Calculated properties

crystal  space group  method  transverse sound velocity vt of the polycrystalline aggregate [km/s]  Debye temperature derived from elastic moduli [K]
NbMoAs3  Cm  PET-OMAD-S (machine-learned potential)  2.878  365.6